Simulation summary

Formula & Space group & Theory & Remark & Result & expt. \\
\hline
MnCoSi$_{2}$ & Pmn2$_{1}$ & DFT-PBE & - & volume 12 Å³ per atom & - \\
TlAgF$_{6}$ & P$\bar{1}$ & DFT-PBEsol & - & density 5.54 g/cm³ & - \\
YGaWO$_{6}$ & P312 & hybrid DFT (HSE06) & - & calculated band gap 4.3 eV & - \\
mercury selenide & C2/c & optB86b-vdW & - & calculated band gap 0.6 eV & HgSe (F-43m): band gap = 0.0 eV (zero-gap material) \\
Ra$_{2}$ThP$_{2}$ & R$\bar{3}$m & r2SCAN+rVV10 & - & formation energy -1.2 eV per atom & - \\
weberite-type Nd$_{3}$NbO$_{7}$ & Cmcm & hybrid DFT (HSE06) & 4f levels left out & calculated least direct gap 4.46 eV & - \\
AcPtSi & I4$_{1}$md & DFT (r2SCAN) & - & formation energy -1.2 eV per atom & - \\
Sn2TaO2F5 & P-1 & r2SCAN+rVV10 & - & density 5.88 g/cm³; energy above competing phases 24 meV/atom; cohesive energy 5.29 eV/atom & - \\
LuRuO$_{4}$ & C2/c & DFT (r2SCAN) & - & formation energy -2.1 eV per atom & - \\
EuB$_{2}$O$_{3}$F$_{2}$ & P6$_{3}$cm & DFT (r2SCAN) & - & density 5.46 g/cm³; energy above competing phases 37 meV/atom; cohesive energy 6.20 eV/atom & - \\
TlVF$_{3}$ & Pm$\bar{3}$m & r2SCAN+U & - & magnetic moment 0.0 μB per atom & - \\
CsAlCr$_{2}$Se$_{4}$ & F222 & DFT-PBE & - & volume 32 Å³ per atom & - \\
Au$_{12}$Se$_{2}$S$_{5}$ & P2 & hybrid DFT (HSE06) & - & calculated band gap 1.9 eV & - \\
silver hydrosulfide & P4$_{1}$ & DFT (r2SCAN) & - & volume 19 Å³ per atom & - \\
Sr$_{2}$CoN$_{2}$ & I4/mmm & DFT (r2SCAN) & - & density 4.69 g/cm³; energy above competing phases -11 meV/atom; cohesive energy 4.26 eV/atom & - \\
Fe$_{2}$SiO$_{5}$ & I4$_{1}$/amd & r2SCAN+U & - & volume 11 Å³ per atom & - \\
Cd$_{3}$CrTe$_{4}$ & I$\bar{4}$2m & DFT (r2SCAN) & - & magnetic moment 0.5 μB per atom & - \\
Sr$_{2}$Pd$_{3}$O$_{4}$Cl$_{2}$ & I4/mmm & DFT (r2SCAN) & - & volume 19 Å³ per atom & - \\
Y$_{2}$Mg$_{7}$S$_{10}$ & C2/m & DFT-PBE & - & density 2.93 g/cm³; cohesive energy 4.21 eV/atom & - \\
As$_{5}$S$_{6}$Cl$_{7}$ & P1 & r2SCAN+D4 & - & formation energy -0.3 eV per atom & - \\
Ti$_{2}$Fe$_{3}$Al & P6$_{3}$/mmc & DFT (r2SCAN) & - & magnetic moment 0.6 μB per atom & - \\
CaLa2Se4 & P4/mmm & r2SCAN+rVV10 & - & magnetic moment 0.0 μB per atom & - \\
MnSnO$_{2}$(OH)$_{2}$ & Fdd2 & r2SCAN+rVV10 & - & magnetic moment 0.0 μB per atom & - \\
ScCrO2(OH)2 & Cc & DFT (r2SCAN) & - & formation energy -2.3 eV per atom & - \\